formula	symmetry	functional	mean distance from Ni to its 8 nearest neighbours [Å]
Ti6Nb3Ni2Pd	Cmmm	r2SCAN	2.676
Mg₃Y₆CuNi₂	Cmmm	r2SCAN	2.926